DFT results

- bare α-Al2O3(0001), surface Al atom (bonded to 3 O, and to O of the adsorbate; 0.4 Å above the adsorbate-free surface's top heavy atom) beside intact adsorbed AlMe2(OiPr), coverage 0.73 per nm²: r2SCAN+rVV10 (remark: at best metastable, as a reacted form is lower) distance from Al to its nearest bonded O neighbour 1.72 angstrom, maximum Al–O bond length 1.79 angstrom, Al–O bond length to the adsorbate 1.86 angstrom
- free-standing 2H-WS2 monolayer with an Ti interstitial inside the layer: r2SCAN+rVV10 (remark: the same atoms are lower as another defect; not checked against measurements) E_f (q = 0) vs. hcp Ti 4.23 eV
- gas-phase dissociative electron attachment e⁻ + InBr3(SMe2) → InBr2(SMe2) + Br⁻: r2SCAN-D4//ωB97X-D3(BJ) (remark: not checked against measurements) thermochemical threshold at 0 K 0.05 eV
- aqueous half-reaction [Ce(C4H4O6)(H2O)6]²⁺ + e⁻ ⇌ [Ce(C4H4O6)(H2O)6]⁺, ligand, in any protonation state: L-tartrate: r2SCAN-D4/SMD//B3LYP-D4 with no outer waters and a literature proton hydration energy (remark: the same calculation in ωB97M-V/SMD missed its lab check; the method's mean absolute error on like measurements is 0.26 V; Ce's f orbital was held fixed, which can move it by several kJ/mol) E° vs SHE 0.97 V
- single Au atom on free-standing graphene with a one-ring six-atom hole: RPBE on r2SCAN+rVV10 geometries (remark: the same calculation in r2SCAN+rVV10 missed its lab check) binding energy at the global-minimum site with respect to the free atom, positive if bound 5.31 eV, ΔE at the most stable site, relative to an adatom on the defect-free sheet -5.52 eV
- monoclinic HfO2 (P21/c), W on Hf's site, charge +2: HSE06 W self-force constant along the softest principal axis 38.1 eV/Å², on-site force constant of W along the intermediate principal axis 39.9 eV/Å², on-site IFC of W (stiffest axis) 41.8 eV/Å²
- F at the Σ13 (31-40)[0001] symmetric tilt grain boundary in hcp Ru, substituting on the most open Ru site, one solute atom per 0.83 nm²: r2SCAN (remark: this method missed its lab check) energy change on moving the solute from a substitutional site in bulk Ru to the segregation site -1.42 eV
- p(2×1)-O/Mo(110) (0.5 ML, threefold hollow), Cl atom (bonded to 3 Mo of the surface) of reacted HCl (split into Cl (on Mo) and H (on Mo)), at a coverage of 0.89/nm²: r2SCAN on r2SCAN+rVV10 geometries (remark: other products may be lower) net Bader charge of the chlorine atom in the ground state -0.53 e, net Bader charge of the core-ionized chlorine atom, core-hole charge included -0.03 e, Bader electron gain ΔN of the adsorbate in response to core ionization (overestimates the transferred charge) 0.50
- amorphous SiO2 with a surface OH density of 4.1 nm⁻², band of the Si-O stretch of OH bonded to Si (mixed with the motion of the slab's own bonds; the higher in wavenumber of 2 such; one mode per cell) at the reacting site before the step O-H* + SiMe3Cl → O-SiMe2Cl* + CH4, cell covering 1.5 square nanometres: PBEsol (remark: one small patch, and a learned potential made the glass) mean bond length ⟨r⟩ of the stretching bonds 1.629 angstrom
- Si(100)-(2×1) passivated with one H per dimer atom (two per dimer), etch step (*Si)2Si(OH)2 + OH(g) → (*Si)Si(OH)3 + *Si• (OH• breaking the Si-Si back bond; once the site has reacted with 1 H2O), simulation cell with a 1.18 nm² cross-section parallel to the surface: rev-vdW-DF2//r2SCAN+rVV10 (remark: not checked against measurements) reaction energy relative to the separated reactants -2.60 eV, minimum ΔE_rxn over the sites sampled (separated reactants → product) -2.98 eV
- Ta (Im-3m, no. 229), N_i: r2SCAN defect relaxation volume (216-site supercell) 6.9 Å3, distance from the point-defect atom to the closest tantalum atom 2.02 angstrom, QTAIM charge of the N defect atom -1.84 e
- a single Mo adatom on Cu(111) with a quarter monolayer of S: r2SCAN+rVV10 (remark: the added element's arrangement is assumed) adatom–S bond length (shortest) at the most stable site 2.26 angstrom, vertical distance above the outermost atom of the clean surface, at the minimum-energy site 0.22 angstrom, Bader charge at the most stable site 1.27 e, absolute Hirshfeld spin moment of the adatom at its most stable site 0.00 Bohr magnetons